At the HISS level, the polar-face nitrided SiO2/4H-SiC interface with a C adatom dangling bond over a second-layer C, backed by three Si (0.5 Å into the amorphous SiO2 from interface 1, the Si face, (0001), of 4H-SiC against nitrided SiO2, total charge +1, reaction: C-H → bare C + H in a nearby bond) (remark: one path at one site in one model; the bonds that change differ from those named; an end point may not be fully relaxed; the path dips below its end; the same calculation in HSE06 missed its lab check) shows an energy of the final state relative to the neutral passivated site alone and a hole at the valence edge of 4H-SiC of 1.99 eV.